Simulation summary

crystal, space group, functional, remark, "energy of mixing ΔE_mix (reference states: CoAg₂Cu₂ and CoIn₂Cu₂, both in space group I4/mmm) [meV per atom]"
Ag1 Co1 Cu2 In1, No. 63, GGA-PBEsol, doubtful: the cell and its end members may not have kept one structure, -49.76